| Compound | Theory | Remark | Activation barrier from the separately adsorbed reactants [eV] |
|---|---|---|---|
| step in which adsorbed CH2CH(CH)O and adsorbed O react to give adsorbed CH2CH(C)O and adsorbed OH on Mo(321) | RPBE//rev-vdW-DF2 | - | 1.36 |
| the reaction cyclo[C(CH2CH3)(O)CCHCHCH]* + O* → cyclo[C(CH2CH3)(O)CCCHCH]* + OH* on Ru(10-15) | optB88-vdW//rev-vdW-DF2 | the same calculation in rev-vdW-DF2 missed its lab check | 1.63 |